Computed values

Calculations on ZrTaW₈ (space group P1̄) with rev-vdW-DF2 (remark: doubtful: it includes the strain energy of another functional's geometry) yield an E_form of 0.0 eV per atom.